First-principles data

| Crystal | Symmetry | Case | Theory | Remark | Result |
|---|---|---|---|---|---|
| bare Mo(110) slab | - | reaction C5H7O2* + H2O → Hacac + OH* at a full inhibitor layer of acetylacetone (enol) (bound by Hacac → C5H7O2* + ½ H2; 3.3 per nm²), 1.54 nm² periodic slab, gas held at 10 Pa | transition-state theory on r2SCAN+rVV10 | this method missed its lab check on layers' densities and losses; a higher saddle may lie on the way; the reference surface relaxed to a lower form; with estimated vibrations | log10 of the rate constant of the reverse reaction in s⁻¹ at 250 °C 10.9; log10 of the reaction probability at 250 °C -13.7 |
| SiF2 precursor or reactant on a fluorinated monoclinic HfO2(-111) surface with 18.3 fluorine atoms per nm² | - | molecular adsorption, coverage 0.76 nm⁻² | rev-vdW-DF2//r2SCAN+rVV10 | not checked against measurements; the surface is metastable, as it has a lower form; a bond of the surface opens | adsorption energy (negative if bound) -0.68 eV |
| the gas-phase reaction [Mo(OEt)4]2 → 2 Mo(OEt)4 | - | - | a collision-limit estimate on PBE0-D3(BJ) | not checked against measurements; a ground state's spin is unsure | log10 of an upper bound on the high-pressure rate constant in s⁻¹ at 200 °C 1.2; log10 of an upper bound on the high-pressure rate constant in s⁻¹ at 300 °C 4.8; log10 of an upper bound on the high-pressure rate constant in s⁻¹ at 400 °C 7.2 |
| gas-phase dissociation NEt⁺ (rearranged) → H2CN⁺ (rearranged) + CH3 | - | parent molecule: ethylnitrene | ωB97M-V//ωB97X-D3(BJ) | not checked against measurements | D(0 K) 1.48 eV |
| substitutional H at the O site in an amorphous Al2O3 stack between W(110) electrodes with 6.2 extra O/nm² | - | 1.5 Å from the outermost atomic plane of the electrode at interface 1, coordinated by 1 Al and 3 W, 8.8×10¹³ cm⁻² | LAK | one site in one model; the defect moves or rebonds away from this site; another form of the defect shifts it differently; only its sign was checked against measurements | electron barrier shift (positive for an increase in effective work function) 0.21 eV |
| gas-phase reaction SnMe3(dmae) → SnMe3 + dmae | - | dmae: 2-dimethylaminoethoxo | ωB97M(2)//PBE0-D3(BJ) | not checked against measurements | bond dissociation enthalpy (BDE) at 298 K 360.6 kJ mol⁻¹ |
| zinc-blende InAs | F-43m | Li on In's site, charge -2, no free-carrier scattering, 1e20 defects/cm³ | HSE06 (partly with r2SCAN force constants) + T-matrix and Boltzmann transport | the same calculation in r2SCAN missed its lab check on dopants that give free carriers; the defect's scattering is probably a little low; the change in the bonds probably reaches beyond the atoms calculated | 300 K lattice thermal conductivity with phonon MFPs boundary-limited to 20 nm 2.58 W/mK; 300 K lattice thermal conductivity with phonon MFPs boundary-limited to 100 nm 4.81 W/mK; 300 K lattice thermal conductivity with phonon MFPs boundary-limited to 1000 nm 8.82 W/mK |
| the product complex of the gas-phase reaction Si(CH3)3(OCH3) + HOSiH2OSiH2OH → Si(CH3)3(OSiH2OSiH2OH) + CH3OH | - | singlet; second reactant: a molecular model of a pair of neighbouring silanols; surface modeled: silica | PW6B95-D3(BJ)//ωB97X-D3(BJ) | not checked against measurements | enthalpy minus the summed enthalpies of the isolated reactants, all at 298 K -66.4 kJ mol⁻¹ |
| unmodified tungsten (110) | - | ordered monolayer of the carboxylic acid C19H38O2 (R-COOH → RCOO* + ½ H2, R = octadecyl), molecular coverage 4.72 nm⁻², 1 per periodic cell | r2SCAN+rVV10 on rev-vdW-DF2 geometries | not checked against measurements | reaction energy per molecule relative to the uncoated surface and gas-phase molecules (negative = favorable) -3.76 eV; substrate workfunction (WF) before SAM deposition 5.02 eV |
| hydroxylated hexagonal La2O3(0001) (10.0 OH/nm²) | - | (dimethylamino)trimethylsilane adsorbed, 1.20 nm² periodic slab, gas held at 10 Pa | transition-state theory on optB88-vdW//r2SCAN+rVV10 | not checked against measurements; the slab has a lower form; the surface has many forms, and lower ones may exist | log10 θ_eq of the intact molecule at 250 °C, neglecting reactions -6.2 |
| XeF2 on OH-terminated 4H-SiC(0001), all top-layer Si dangling bonds capped by OH | - | molecular adsorption, coverage 1.02 nm⁻² | r2SCAN+rVV10 | an idealized termination | length of the shortest O-H···F H-bond, measured from the surface H atom to the acceptor 1.95 Å; maximum change in Xe–F bond length upon adsorption 0.018 Å |
| the gas-phase reaction NHF2 → NF2 + H | - | - | CCSD(T)//PBE0-D3(BJ) | not checked against measurements | bond dissociation enthalpy (BDE) at 298 K 309.5 kJ mol⁻¹ |